Calculated properties

r2SCAN gives a (041) slab of HfTa8MoGa2 (space group Cccm) an E_surf of 2.42 J/m².

r2SCAN gives the (001) surface of Hg3ZnS4 (space group I-42m) an E_surf of 0.24 J/m².